DFT results

With HSE06+D3(BJ), we obtain for a free-standing 2D crystal of HfPtSe2Te2 [Cm, monoclinic] (3 layers) a theoretical smallest direct gap of 0.799 eV. With EV93, we obtain for La5InTe4 [I4/m, tetragonal] a density of states within about 0.4 eV of the Fermi level of 0.571 states/eV per atom. With DFT-r2SCAN, we obtain for the (010) surface of Sr2LuBiO6 [P21/c] (11.9 Å film) a surface energy of 1.29 J/m². With PET-OMat-S (machine-learned potential), we obtain for CaRuB [P4/nmm, tetragonal] a bulk modulus of 43 GPa.